Relaxed structures from a DFT study of these cases:
- an O vacancy with added N near the interface of monoclinic HfO2(001) on amorphous SiO2
- an O vacancy near the interface of monoclinic HfO2(001) on amorphous SiO2

They can include metastable forms and reference structures, such as a clean host or a free molecule. Learned potentials proposed many of the starting structures, and made any amorphous part.

A periodic cell (Hf50NO177Si39, charge +4, net moment 1 μB), relaxed in r2SCAN:
267
Lattice="11.4649 0 0 0.1224 11.5557 0 0 0 26.6217" pbc="T T T"
O 0.548 4.067 0.045
O 10.516 1.803 0.123
O 1.208 6.717 0.126
O 2.976 8.599 0.125
O 8 8.792 0.084
O 3.475 11.316 0.066
O 6.251 4.131 0.302
O 2.838 2.288 0.538
O 9.698 5.302 0.49
O 0.677 9.287 0.51
O 7.508 0.247 0.609
Hf 5.743 11.392 0.635
O 5.463 7.005 0.726
Hf 10.059 9 0.966
Hf 0.827 2.218 1.203
Hf 7.85 4.472 1.237
Hf 3.6 6.815 1.151
Hf 9.177 0.757 1.397
Hf 4.805 3.173 1.358
Hf 2.479 10.119 1.541
Hf 0.152 5.531 1.581
Hf 6.878 7.974 1.63
O 1.246 0.3 1.774
O 8.395 2.675 1.843
O 3.741 4.893 1.798
O 5.934 9.724 1.89
O 10.741 7.341 2.013
O 5.548 1.456 2.366
O 7.814 6.172 2.44
O 10.206 10.677 2.425
O 0.979 3.781 2.535
O 3.368 8.372 2.6
O 8.68 8.658 2.713
O 10.893 1.744 2.756
O 6.386 4.023 2.828
O 1.79 6.291 2.753
O 3.932 10.972 2.772
O 3.615 2.853 3.234
O 10.362 5.09 3.199
O 8.195 0.539 3.28
O 1.32 9.738 3.277
O 5.937 7.575 3.46
Hf 0.292 0.003 3.652
Hf 7.232 2.293 3.67
Hf 2.709 4.613 3.675
Hf 9.569 6.976 3.692
Hf 4.941 9.372 3.736
Hf 4.058 1.064 4.008
Hf 10.941 3.342 4.147
Hf 6.4 5.694 4.139
Hf 1.834 7.943 4.124
Hf 8.767 10.305 4.087
O 2.019 0.802 4.408
O 4.397 5.419 4.471
O 6.754 10.023 4.48
O 8.944 2.993 4.568
O 11.303 7.54 4.589
O 5.947 1.333 5.048
O 1.381 3.647 5.09
O 8.297 5.945 5.098
O 10.636 10.557 5.071
O 3.723 8.272 5.16
O 4.462 10.742 5.347
O 11.233 1.485 5.36
O 6.689 3.812 5.387
O 2.135 6.098 5.393
O 9.039 8.409 5.382
O 3.683 2.071 5.907
O 10.579 4.458 5.929
O 1.45 8.99 5.929
O 8.377 11.378 5.921
O 6.04 6.65 6.03
Hf 1.688 1.762 6.259
Hf 8.575 4.089 6.329
Hf 4.015 6.423 6.326
Hf 10.941 8.661 6.335
Hf 6.382 11.005 6.266
Hf 9.996 0.444 6.721
Hf 5.408 2.788 6.681
Hf 0.847 5.106 6.739
Hf 3.194 9.691 6.723
Hf 7.776 7.386 6.754
O 2.199 11.46 7.035
O 4.45 4.583 7.099
O 6.84 9.189 7.123
O 9.192 2.341 7.283
O 11.444 6.919 7.293
O 6.35 1.107 7.679
O 1.709 3.412 7.688
O 8.662 5.717 7.739
O 10.974 10.312 7.666
O 4.092 8.008 7.777
O 4.891 10.582 7.918
O 0.191 1.316 7.981
O 7.12 3.663 7.977
O 2.525 5.998 8.025
O 9.442 8.224 8.078
O 8.903 0.11 8.545
O 4.38 2.49 8.53
O 2.093 9.335 8.541
O 11.199 4.754 8.616
O 6.738 7.098 8.662
Hf 8.006 1.915 8.917
Hf 3.451 4.302 8.893
Hf 5.771 8.875 8.914
Hf 1.186 11.137 8.874
Hf 10.361 6.596 9.073
Hf 4.874 0.65 9.231
Hf 0.22 2.942 9.298
Hf 7.225 5.272 9.344
Hf 2.59 7.585 9.431
Hf 9.445 9.847 9.371
O 2.85 0.338 9.597
O 5.216 4.994 9.794
O 7.455 9.575 9.791
O 0.613 7.215 10.061
O 9.718 2.18 10.224
O 2.09 3.279 10.2
O 11.295 10.272 10.248
O 6.716 0.907 10.293
O 9.083 5.44 10.307
O 4.489 7.845 10.419
O 0.63 1.133 10.543
O 7.45 3.412 10.515
O 5.19 10.309 10.531
O 2.95 5.662 10.583
O 9.801 8.068 10.881
O 4.5 1.707 11.023
Hf 2.537 1.544 11.242
O 11.318 3.921 11.208
O 2.195 9.009 11.178
O 8.985 10.975 11.155
Hf 10.457 0.413 11.546
O 6.868 6.247 11.516
Hf 9.286 3.859 11.562
Hf 4.883 5.962 11.56
Hf 7.056 10.566 11.631
Hf 6.293 2.295 11.838
Hf 0.243 8.384 11.813
Hf 3.993 9.398 11.912
Hf 1.588 4.72 11.957
O 5.218 4.018 12.428
N 2.805 11.165 12.358
O 1.624 6.882 12.512
Hf 8.43 7.217 12.541
O 7.419 8.9 12.506
O 2.66 3.047 12.721
O 11.252 10.456 12.735
O 1.776 0.291 12.835
O 7.263 0.701 12.934
O 7.928 3.036 13.003
O 4.124 7.684 13.013
O 9.435 5.172 13.051
O 5.206 10.759 13.087
O 9.847 1.38 13.211
O 3.424 5.327 13.201
O 10.598 7.28 13.305
O 4.923 1.898 13.537
Si 4.069 3.452 13.502
O 0.529 4.897 13.591
Si 2.851 6.806 13.583
Si 8.346 1.651 13.783
Si 10.678 5.727 13.985
O 1.204 9.083 14.061
Si 4.88 0.371 14.231
Si 0.179 10.379 14.307
O 8.033 6.987 14.454
O 3.4 0.272 14.829
O 3.918 3.682 15.047
O 2.463 7.104 15.112
O 10.29 10.018 15.07
O 1.012 11.408 15.239
O 5.915 0.305 15.437
O 8.041 1.707 15.362
Si 1.735 8.487 15.535
O 10.521 5.46 15.56
Si 2.503 11.207 15.909
O 2.769 9.605 16.046
Si 8.025 7.168 16.064
Si 6.721 1.408 16.327
O 0.399 8.434 16.407
O 6.574 7.635 16.537
O 9.123 8.271 16.521
Si 10.402 9.198 16.485
O 5.829 2.749 16.559
Si 4.43 3.593 16.578
O 8.461 5.862 16.941
O 4.562 5.129 17.023
Si 10.018 5.451 17.129
O 2.587 0.322 17.318
O 3.24 2.878 17.387
O 4.282 7.74 17.606
O 7.068 0.73 17.734
O 10.445 10.237 17.682
Si 5.811 8.297 17.796
O 6.15 9.876 17.776
O 2.224 6.081 17.941
O 11.006 6.514 17.863
Si 3.835 6.214 17.997
O 10.109 4.152 18.116
Si 2.713 1.633 18.265
Si 6.915 10.985 18.697
O 1.238 1.868 18.844
Si 0.864 6.332 18.8
Si 9.987 10.541 19.207
O 6.29 7.778 19.259
O 8.368 10.548 19.269
O 3.823 1.382 19.381
O 4.443 5.895 19.461
O 10.562 0.377 19.6
O 1.105 7.681 19.626
Si 10.599 4.219 19.704
O 0.525 5.064 19.743
O 5.912 11.28 19.923
Si 0.212 1.456 20.037
Si 5.774 6.527 20.139
O 10.593 9.378 20.154
O 6.996 5.487 20.254
O 10.846 2.785 20.374
O 1.714 10.069 20.477
Si 4.684 0.71 20.564
O 9.499 4.941 20.639
Si 0.611 8.87 20.571
O 1.1 0.936 21.298
O 5.544 1.851 21.304
Si 8.08 5.038 21.368
O 3.724 11.513 21.527
O 5.304 6.922 21.646
Si 2.135 11.178 21.599
O 7.551 3.602 21.962
O 5.015 4.276 22.079
O 0.557 8.373 22.113
Si 6.055 3.036 22.245
O 8.166 6.168 22.56
Si 4.946 5.768 22.711
O 1.712 10.554 23.056
O 3.496 5.945 23.368
Si 0.778 9.266 23.429
O 5.98 2.446 23.772
O 5.988 5.826 23.949
Si 7.399 6.583 23.93
O 10.817 9.695 24.04
O 7.145 8.151 24.218
O 10.194 0.618 24.325
O 1.727 4.418 24.345
O 11.103 2.963 24.436
O 8.318 10.396 24.512
O 3.524 1.477 24.583
O 1.462 8.364 24.585
Si 3.145 5.06 24.658
O 10.818 5.534 24.728
Si 9.852 10.704 24.814
Si 4.836 2.424 24.878
Si 0.309 4.291 25.042
O 4.207 3.915 25.085
Si 11.088 1.576 25.209
O 8.235 6.028 25.216
Si 7.314 9.373 25.263
O 1.15 1.122 25.699
Si 9.75 6.213 25.725
O 5.984 10.149 25.727
O 3.116 6.064 25.941
Si 2.79 1.105 25.974
O 10.233 7.705 26.027
Si 1.491 8.241 26.164
O 5.28 1.801 26.335
O 10.018 10.733 26.447

A periodic cell (Hf50NO177Si39, net moment 1 μB), relaxed in r2SCAN:
267
Lattice="11.4649 0 0 0.1224 11.5557 0 0 0 26.6217" pbc="T T T"
O 10.487 1.84 0.102
O 0.53 4.085 0.05
O 2.876 8.646 0.09
O 7.933 8.845 0.116
O 3.444 11.323 0.088
O 1.165 6.737 0.2
O 6.143 4.167 0.301
O 2.773 2.298 0.511
O 9.643 5.299 0.536
O 0.583 9.315 0.51
O 7.446 0.257 0.623
Hf 5.671 11.409 0.691
O 5.453 7.016 0.757
Hf 3.542 6.784 0.953
Hf 9.991 9.022 0.978
Hf 0.775 2.237 1.221
Hf 7.752 4.496 1.239
Hf 9.118 0.792 1.402
Hf 4.72 3.196 1.386
Hf 2.403 10.102 1.55
Hf 0.131 5.588 1.583
Hf 6.82 7.992 1.681
O 1.186 0.318 1.774
O 8.303 2.692 1.806
O 3.605 4.901 1.75
O 5.851 9.731 1.891
O 10.629 7.36 2.003
O 5.469 1.45 2.364
O 10.127 10.694 2.399
O 0.91 3.777 2.542
O 7.746 6.168 2.464
O 3.288 8.359 2.567
O 10.81 1.752 2.74
O 8.612 8.673 2.725
O 6.292 4.026 2.823
O 1.677 6.279 2.819
O 3.856 10.972 2.776
O 3.542 2.857 3.234
O 10.329 5.122 3.236
O 8.139 0.564 3.287
O 1.244 9.74 3.273
O 5.887 7.584 3.501
Hf 0.21 0.007 3.655
Hf 7.14 2.299 3.689
Hf 2.617 4.623 3.699
Hf 9.492 6.975 3.713
Hf 4.834 9.355 3.75
Hf 3.972 1.058 4.031
Hf 1.772 7.937 4.13
Hf 8.665 10.306 4.098
Hf 10.857 3.358 4.156
Hf 6.317 5.691 4.176
O 1.935 0.789 4.409
O 8.852 3.045 4.505
O 4.319 5.396 4.475
O 6.652 10.036 4.456
O 11.227 7.56 4.565
O 5.864 1.317 5.036
O 10.547 10.554 5.046
O 1.309 3.639 5.1
O 8.221 5.93 5.119
O 3.647 8.25 5.16
O 11.147 1.472 5.337
O 6.597 3.782 5.39
O 2.061 6.081 5.417
O 8.948 8.389 5.375
O 4.371 10.727 5.352
O 3.594 2.045 5.911
O 1.362 8.976 5.923
O 8.278 11.298 5.931
O 10.497 4.382 5.966
O 5.956 6.587 6.059
Hf 1.589 1.738 6.288
Hf 10.85 8.62 6.343
Hf 6.278 10.959 6.301
Hf 8.477 4.056 6.351
Hf 3.926 6.357 6.38
Hf 9.903 0.419 6.711
Hf 5.317 2.746 6.722
Hf 3.107 9.653 6.748
Hf 0.773 5.065 6.788
Hf 7.701 7.344 6.792
O 2.141 11.448 7.047
O 8.965 2.236 7.13
O 4.361 4.529 7.138
O 6.71 9.118 7.098
O 11.319 6.859 7.238
O 10.88 10.276 7.645
O 6.209 1.045 7.66
O 1.653 3.355 7.71
O 8.579 5.649 7.776
O 4.004 7.957 7.768
O 0.1 1.292 7.948
O 4.78 10.517 7.94
O 7.014 3.626 7.999
O 2.447 5.925 8.046
O 9.351 8.191 8.033
O 8.828 0.083 8.522
O 2.007 9.297 8.515
O 4.279 2.427 8.559
O 11.159 4.712 8.63
O 6.67 7.03 8.689
Hf 7.907 1.872 8.908
Hf 5.665 8.8 8.948
Hf 1.088 11.114 8.881
Hf 3.321 4.212 8.977
Hf 10.235 6.517 9.075
Hf 4.698 0.588 9.295
Hf 0.159 2.894 9.373
Hf 7.104 5.202 9.442
Hf 9.381 9.829 9.351
Hf 2.501 7.557 9.462
O 2.703 0.237 9.689
O 7.392 9.536 9.717
O 9.633 2.445 9.866
O 5.097 4.883 9.862
O 0.537 7.108 9.929
O 11.263 10.118 10.205
O 6.586 0.833 10.253
O 2.026 3.181 10.299
O 8.969 5.38 10.411
O 4.433 7.708 10.387
O 0.445 0.993 10.539
O 7.33 3.286 10.544
O 5.131 10.215 10.524
O 2.83 5.599 10.638
O 9.693 7.916 10.728
O 4.317 1.576 11.105
O 2.118 8.877 11.132
O 8.971 10.951 11.125
O 11.257 3.859 11.268
Hf 2.3 1.229 11.534
O 6.719 6.105 11.526
Hf 9.218 3.626 11.596
Hf 4.713 5.907 11.632
Hf 7.064 10.454 11.6
Hf 0.118 8.253 11.717
Hf 6.14 2.181 11.811
Hf 10.746 11.524 11.823
Hf 3.866 9.453 11.932
Hf 1.558 4.593 12.036
Hf 8.42 7.022 12.375
O 7.532 8.75 12.362
O 5.009 3.835 12.491
O 1.476 6.886 12.571
N 3.142 11.228 12.577
O 10.989 9.829 12.719
O 9.671 1.644 12.809
O 2.537 2.896 12.848
O 7.241 0.663 12.859
O 4.022 7.703 13.02
O 0.749 0.596 13.104
O 7.629 3.062 13.052
O 9.361 4.933 13.101
O 5.492 10.498 13.084
O 10.493 7.069 13.169
O 3.292 5.388 13.268
Si 8.271 1.692 13.648
Si 3.997 3.083 13.552
Si 2.724 6.876 13.599
O 4.791 1.593 13.652
O 0.487 4.788 13.666
Si 10.595 5.586 13.947
Si 4.985 0.011 14.249
O 1.62 9.778 14.256
O 8.091 6.941 14.358
Si 0.887 11.261 14.452
O 3.87 3.534 15.054
O 2.298 7.371 15.085
O 10.843 11.04 15.055
O 4.019 10.883 15.205
O 6.152 0.24 15.347
O 8.221 1.663 15.271
O 10.412 5.4 15.549
Si 1.585 8.758 15.539
O 8.938 9.165 15.525
O 1.609 0.398 15.668
Si 8.232 7.699 15.757
O 11.485 8.612 15.892
Si 10.35 9.787 15.978
Si 6.888 1.37 16.209
O 5.998 2.729 16.402
O 6.769 7.864 16.404
Si 2.918 11.063 16.35
Si 4.604 3.569 16.479
O 2.364 9.567 16.721
O 4.787 5.141 16.789
O 9.057 6.959 16.974
Si 10.264 5.891 17.08
O 3.534 2.932 17.497
O 10.258 10.325 17.483
O 3.39 0.275 17.628
O 0.172 6.593 17.575
O 4.57 7.702 17.643
O 7.197 0.777 17.682
Si 6.077 8.319 17.773
Si 4.208 6.14 17.93
O 6.294 9.909 17.861
O 2.629 5.976 18.122
O 10.007 4.732 18.23
Si 3.07 1.678 18.384
O 1.491 1.719 18.695
Si 7.024 11.084 18.7
Si 1.219 6.375 18.779
Si 10.067 10.581 19.053
O 6.653 7.704 19.176
O 4.979 5.669 19.269
O 8.466 10.675 19.343
O 10.733 0.375 19.447
O 1.369 7.725 19.638
O 3.97 1.748 19.707
Si 10.708 4.401 19.69
O 0.659 5.19 19.727
Si 0.372 1.479 19.846
O 10.757 9.375 19.896
O 5.949 11.399 19.866
O 10.999 2.845 19.974
Si 6.148 6.447 20.059
O 7.393 5.472 20.331
O 1.816 10.149 20.45
Si 0.738 8.927 20.488
Si 4.821 0.797 20.689
O 9.804 4.88 20.949
O 1.175 1.023 21.203
O 5.842 1.721 21.521
O 5.476 6.839 21.493
O 3.677 0.004 21.561
Si 8.333 5.026 21.568
Si 2.191 11.258 21.587
O 5.223 4.205 21.98
O 0.552 8.492 22.043
O 7.752 3.604 22.154
Si 6.249 3.012 22.377
Si 5.033 5.708 22.566
O 8.295 6.196 22.715
O 1.706 10.625 23.023
O 3.538 5.836 23.103
Si 0.743 9.34 23.406
O 6.059 2.491 23.909
O 5.993 5.825 23.865
Si 7.382 6.602 24.011
O 10.768 9.809 23.951
O 10.119 0.699 24.328
O 7.1 8.165 24.269
O 11.235 2.982 24.412
O 1.696 4.693 24.356
O 8.27 10.411 24.5
O 3.528 1.432 24.586
Si 3.209 5.182 24.559
O 1.335 8.41 24.59
O 10.692 5.496 24.758
Si 9.799 10.763 24.802
Si 4.803 2.436 24.903
O 4.125 3.892 24.934
Si 0.323 4.359 25.062
Si 11.086 1.609 25.203
O 8.128 6.022 25.335
Si 7.263 9.416 25.303
O 1.12 1.063 25.665
O 3.444 6.229 25.709
O 5.931 10.202 25.723
Si 9.678 6.214 25.785
Si 2.754 1.093 25.974
O 10.13 7.726 26.004
Si 1.377 8.22 26.189
O 5.211 1.833 26.373
O 9.968 10.767 26.421

A periodic cell (Hf50NO177Si39, net moment 1 μB), relaxed in r2SCAN:
267
Lattice="11.4649 0 0 0.1224 11.5557 0 0 0 26.6217" pbc="T T T"
O 10.499 1.866 0.128
O 0.557 4.1 0.066
O 2.892 8.65 0.115
O 7.951 8.848 0.125
O 3.454 11.328 0.101
O 1.166 6.757 0.205
O 6.163 4.16 0.301
O 2.785 2.305 0.519
O 0.601 9.341 0.522
O 7.461 0.277 0.625
O 9.677 5.316 0.558
Hf 5.692 11.414 0.681
O 5.458 7.014 0.807
Hf 3.541 6.79 0.997
Hf 10.011 9.039 0.992
Hf 0.791 2.255 1.242
Hf 7.767 4.515 1.24
Hf 9.132 0.808 1.415
Hf 4.737 3.198 1.382
Hf 0.153 5.606 1.597
Hf 2.423 10.115 1.568
Hf 6.836 8.008 1.692
O 1.215 0.341 1.804
O 8.328 2.717 1.817
O 3.623 4.895 1.765
O 5.866 9.748 1.897
O 10.657 7.381 2.02
O 5.489 1.467 2.364
O 10.148 10.715 2.418
O 7.771 6.185 2.472
O 0.931 3.798 2.56
O 3.313 8.385 2.591
O 8.633 8.694 2.733
O 10.835 1.769 2.768
O 6.313 4.047 2.824
O 1.723 6.305 2.811
O 3.873 10.988 2.797
O 3.55 2.862 3.241
O 8.156 0.586 3.291
O 10.362 5.146 3.26
O 1.256 9.754 3.281
O 5.926 7.614 3.526
Hf 0.236 0.024 3.678
Hf 7.162 2.324 3.692
Hf 2.644 4.636 3.706
Hf 9.521 7 3.725
Hf 4.863 9.378 3.766
Hf 3.993 1.074 4.042
Hf 1.8 7.96 4.145
Hf 8.693 10.331 4.107
Hf 10.884 3.378 4.176
Hf 6.346 5.71 4.179
O 1.962 0.772 4.46
O 8.878 3.056 4.523
O 4.345 5.426 4.468
O 6.68 10.075 4.459
O 11.257 7.587 4.581
O 5.886 1.341 5.041
O 1.336 3.655 5.118
O 8.249 5.954 5.128
O 10.574 10.577 5.067
O 3.672 8.273 5.172
O 11.183 1.496 5.376
O 6.62 3.802 5.388
O 2.083 6.102 5.414
O 8.976 8.42 5.376
O 4.401 10.748 5.373
O 3.618 2.07 5.911
O 1.394 9.031 5.933
O 8.31 11.339 5.933
O 10.52 4.409 5.98
O 5.982 6.598 6.067
Hf 1.625 1.756 6.318
Hf 6.312 10.998 6.306
Hf 8.5 4.072 6.36
Hf 3.953 6.38 6.374
Hf 10.877 8.658 6.354
Hf 9.929 0.447 6.742
Hf 5.341 2.766 6.724
Hf 0.796 5.085 6.794
Hf 7.728 7.373 6.79
Hf 3.14 9.682 6.766
O 4.355 4.533 7.115
O 6.738 9.153 7.086
O 9.014 2.275 7.169
O 11.355 6.886 7.242
O 2.246 11.512 7.162
O 6.235 1.075 7.667
O 1.676 3.379 7.727
O 10.922 10.308 7.671
O 8.609 5.674 7.786
O 4.031 7.984 7.763
O 0.143 1.296 8.003
O 7.031 3.649 7.989
O 2.471 5.961 8.03
O 9.383 8.222 8.02
O 4.816 10.543 7.966
O 8.834 0.108 8.52
O 2.029 9.319 8.528
O 4.276 2.428 8.559
O 11.197 4.732 8.652
O 6.705 7.083 8.668
Hf 7.916 1.905 8.938
Hf 5.712 8.848 8.938
Hf 3.343 4.229 8.964
Hf 1.153 11.142 8.957
Hf 10.272 6.548 9.069
Hf 4.737 0.611 9.328
Hf 9.424 9.865 9.35
Hf 0.186 2.9 9.407
Hf 7.142 5.241 9.424
Hf 2.513 7.571 9.429
O 7.434 9.557 9.717
O 5.117 5.004 9.75
O 2.773 0.084 9.937
O 9.659 2.418 9.92
O 0.576 7.153 9.922
O 11.302 10.145 10.221
O 6.591 0.889 10.26
O 2.065 3.161 10.323
O 9.013 5.418 10.427
O 4.416 7.833 10.376
O 7.35 3.369 10.535
O 0.538 1.033 10.615
O 2.849 5.628 10.587
O 5.197 10.26 10.567
O 9.749 7.941 10.695
O 4.324 1.627 11.089
O 9.019 11.002 11.098
O 2.115 8.986 11.181
O 11.269 3.866 11.274
O 6.752 6.229 11.439
Hf 4.755 5.985 11.55
Hf 9.214 3.661 11.585
Hf 7.12 10.459 11.613
Hf 2.41 1.255 11.669
Hf 0.134 8.29 11.721
Hf 10.783 11.55 11.845
Hf 6.104 2.248 11.884
Hf 3.891 9.443 11.896
Hf 1.565 4.617 11.991
O 5.087 4.092 12.311
Hf 8.476 7.032 12.348
O 7.754 8.812 12.365
O 1.507 6.883 12.501
O 10.984 9.852 12.744
O 7.194 0.62 12.828
O 2.612 3.004 12.835
O 9.714 1.501 12.939
O 7.74 3.012 13.026
O 4.014 7.704 12.977
N 3.56 11.37 12.993
O 0.923 0.46 13.109
O 9.389 4.951 13.1
O 5.6 10.123 13.149
O 3.319 5.381 13.191
O 10.532 7.08 13.151
Si 4.089 3.434 13.501
Si 8.25 1.59 13.637
O 4.975 2.07 13.561
Si 2.729 6.85 13.555
O 0.528 4.814 13.652
Si 10.629 5.598 13.937
O 1.635 9.581 14.222
Si 4.823 11.045 14.244
O 8.075 6.941 14.321
Si 0.979 11.099 14.446
O 3.959 3.892 15.023
O 2.267 7.211 15.062
O 10.959 10.963 15.12
O 5.704 0.286 15.225
O 8.037 1.456 15.232
O 4.069 10.159 15.386
O 10.434 5.42 15.536
Si 1.48 8.557 15.509
O 8.867 9.188 15.511
O 1.839 0.16 15.597
Si 8.178 7.701 15.72
O 11.355 8.431 15.721
Si 10.335 9.695 15.946
Si 6.649 1.252 16.094
O 5.925 2.669 16.387
O 6.709 7.829 16.363
Si 2.94 10.688 16.418
Si 4.527 3.48 16.46
O 2.115 9.327 16.797
O 9.006 6.96 16.933
Si 10.219 5.906 17.06
O 3.368 2.603 17.17
O 4.767 4.906 17.158
O 7.003 0.607 17.534
O 10.316 10.134 17.484
O 0.098 6.629 17.611
O 4.507 7.555 17.618
Si 5.991 8.212 17.743
O 3.492 11.521 17.673
O 6.11 9.803 17.875
Si 4.112 6.044 18.082
Si 2.992 1.457 18.23
O 9.946 4.724 18.179
O 2.524 5.905 18.153
O 1.418 1.49 18.576
Si 6.906 10.986 18.633
Si 1.133 6.354 18.814
Si 9.995 10.477 19.017
O 6.605 7.624 19.143
O 8.379 10.571 19.207
O 10.612 0.302 19.403
O 3.923 1.704 19.52
O 4.772 5.772 19.527
Si 10.634 4.344 19.63
Si 0.292 1.387 19.742
O 0.561 5.161 19.736
O 1.309 7.684 19.692
O 10.966 2.784 19.81
O 10.664 9.319 19.947
O 5.92 11.383 19.852
Si 6.092 6.463 20.14
O 7.315 5.439 20.343
O 1.731 10.124 20.428
Si 0.664 8.897 20.514
Si 4.746 0.808 20.584
O 9.726 4.765 20.903
O 1.079 1.001 21.131
O 5.704 1.788 21.421
O 3.595 0.035 21.465
Si 2.12 11.26 21.533
Si 8.277 4.964 21.554
O 5.57 6.911 21.622
O 5.199 4.261 22.029
O 7.695 3.543 22.129
O 0.516 8.486 22.079
Si 6.174 3.006 22.343
Si 5.054 5.758 22.643
O 8.288 6.118 22.722
O 1.68 10.646 22.993
O 3.557 5.906 23.163
Si 0.739 9.36 23.419
O 6.008 2.427 23.856
O 6.007 5.819 23.951
Si 7.412 6.578 24.028
O 10.775 9.831 23.986
O 7.158 8.153 24.268
O 10.114 0.724 24.354
O 11.25 2.996 24.434
O 1.717 4.696 24.362
O 8.277 10.425 24.517
O 3.501 1.43 24.592
Si 3.224 5.191 24.589
O 1.36 8.449 24.605
O 10.724 5.515 24.775
Si 9.801 10.787 24.826
Si 4.786 2.421 24.889
O 4.139 3.89 24.931
Si 0.347 4.372 25.078
Si 11.091 1.626 25.227
Si 7.285 9.406 25.305
O 8.164 6.019 25.358
O 1.117 1.062 25.694
O 5.947 10.186 25.728
O 3.452 6.207 25.767
Si 9.711 6.229 25.806
Si 2.751 1.093 25.991
O 10.151 7.745 26.02
Si 1.392 8.242 26.203
O 5.215 1.829 26.359
O 9.973 10.79 26.445
